second transition state in the aqueous cleavage of the Ge-S bond of Ge(OH)3-SGeH3 (a cluster model of sulfur-passivated germanium) by F⁻, 3 further explicit waters, etchant at 1 mol/L, associative path; at this point: Ge-S breaks
functional: ωB97M-V/SMD//B3LYP-D4
bond order (Wiberg) of the Ge–S linkage to the departing fragment: 0.13
charge of the central Ge in Knizia's intrinsic atomic orbital scheme: 1.78 e
q_IAO(leaving S): -0.82 e